DFT results

r2SCAN meta-GGA gives Al8Nb3Ti (I4/mmm, #139) a modulus of elasticity in shear of 100 GPa and a Young's modulus of 241 GPa.
r2SCAN meta-GGA predicts that W5Nb4Ta12NaTe2 (P4/mmm, #123) has a modulus of elasticity in shear of 49 GPa and a Young's modulus of 132 GPa.
r²SCAN+D4 predicts that AcC9 (P-3m1, #164) has a modulus of elasticity in shear of 89 GPa and a Young's modulus of 223 GPa.
r²SCAN+rVV10 gives zinc titanium nitride (P3m1, #156) a modulus of elasticity in shear of 53 GPa and a Young's modulus of 147 GPa.